DFT results

zirconium(I) chloride [R-3m, rhombohedral], at the r2SCAN equilibrium geometry by r2SCAN (remark: without dispersion, so weakly bound layers or chains may lie too far apart; the lattice has imaginary phonons at 295 K in one or more functionals) => Fermi velocity averaged over the Fermi surface 2.16 ×10⁵ m/s
Cu5Sn2S7 (copper tin sulfide) [C2, monoclinic], structure optimized with r2SCAN, axes chosen so that a > c > b by PBEsol => Fermi velocity averaged over the Fermi surface 3.15 ×10⁵ m/s
C54 titanium digermanide, relaxed using the r2SCAN functional, a the shortest axis and c the longest by r²SCAN + spin-orbit coupling => Fermi velocity averaged over the Fermi surface 7.31 ×10⁵ m/s
NbBe3 [R-3m], r2SCAN structure by LAK => Fermi velocity averaged over the Fermi surface 4.49 ×10⁵ m/s
LuNiSi2 (lutetium nickel silicide) [Cmcm, orthorhombic], after r2SCAN structural relaxation, unit cell with a < c < b by PBEsol => Fermi velocity averaged over the Fermi surface 6.59 ×10⁵ m/s
CaCdSn intermetallic [P-62m, hexagonal], at the r2SCAN equilibrium geometry by r2SCAN => Fermi velocity averaged over the Fermi surface 4.13 ×10⁵ m/s
TiRuSi (titanium ruthenium silicide) [Ima2, orthorhombic], at the r2SCAN equilibrium geometry, lattice constants ordered c < a < b by PBEsol => Fermi velocity averaged over the Fermi surface 2.68 ×10⁵ m/s
Pd5As (palladium arsenide) [C2/m, monoclinic], relaxed using the r2SCAN functional, a the shortest axis and c the longest by LAK => Fermi velocity averaged over the Fermi surface 4.25 ×10⁵ m/s
LaRh3Ga2 intermetallic [P6/mmm, hexagonal], at the r2SCAN equilibrium geometry by HSE06 => Fermi velocity averaged over the Fermi surface 7.86 ×10⁵ m/s
RhGa3 intermetallic [P42/mnm, tetragonal], at the r2SCAN equilibrium geometry by r²SCAN + spin-orbit coupling => Fermi velocity averaged over the Fermi surface 3.88 ×10⁵ m/s
BaAu2Sn2 [P4/nmm], r2SCAN structure by LAK => Fermi velocity averaged over the Fermi surface 8.22 ×10⁵ m/s
SrPdIn [Pnma], r2SCAN structure, axes b < a < c by r2SCAN => Fermi velocity averaged over the Fermi surface 5.80 ×10⁵ m/s
NiAs-type NbS [P63/mmc], r2SCAN structure by r2SCAN (remark: the lattice has imaginary phonons at 295 K in one or more functionals) => Fermi velocity averaged over the Fermi surface 6.48 ×10⁵ m/s
AISe [R-3m, rhombohedral], at the r2SCAN equilibrium geometry by r²SCAN + spin-orbit coupling (remark: it has a gap, or nearly one, in some functional, so may be no metal; the lattice has imaginary phonons at 295 K in one or more functionals) => Fermi velocity averaged over the Fermi surface 3.34 ×10⁵ m/s
Ba2Mg3Si4 (barium magnesium silicide) [C2/m, monoclinic], r2SCAN-optimized geometry with lattice parameters b < a < c by HSE06 => Fermi velocity averaged over the Fermi surface 4.15 ×10⁵ m/s
ullmannite nickel antimonide sulfide, at the r2SCAN equilibrium geometry by LAK => Fermi velocity averaged over the Fermi surface 3.61 ×10⁵ m/s
Y2CdGe2 [P4/mbm], r2SCAN structure by r²SCAN + spin-orbit coupling => Fermi velocity averaged over the Fermi surface 5.37 ×10⁵ m/s
Mg3TiNi2 intermetallic [Fd-3m, cubic], at the r2SCAN equilibrium geometry by PBEsol => Fermi velocity averaged over the Fermi surface 2.99 ×10⁵ m/s
BaNb7O9 [P4/mmm], r2SCAN structure by LAK => Fermi velocity averaged over the Fermi surface 4.74 ×10⁵ m/s
NaTl [P63/mmc], r2SCAN structure by HSE06 => Fermi velocity averaged over the Fermi surface 6.13 ×10⁵ m/s
Sc3Rh5B2 (scandium rhodium boride) [P4/mbm, tetragonal], at the r2SCAN equilibrium geometry by r2SCAN => Fermi velocity averaged over the Fermi surface 4.87 ×10⁵ m/s
LiMg2Tl [Fm-3m], r2SCAN structure by LAK (remark: the lattice has imaginary phonons at 295 K in one or more functionals) => Fermi velocity averaged over the Fermi surface 8.72 ×10⁵ m/s
copper germanium sulphide [Imm2, orthorhombic], after r2SCAN structural relaxation, unit cell with a < c < b by r²SCAN + spin-orbit coupling (remark: its Fermi surface is small, so slight doping could change this greatly; it has a gap, or nearly one, in some functional, so may be no metal) => Fermi velocity averaged over the Fermi surface 2.29 ×10⁵ m/s
NaPt3B [P6/mmm], r2SCAN structure by HSE06 => Fermi velocity averaged over the Fermi surface 8.79 ×10⁵ m/s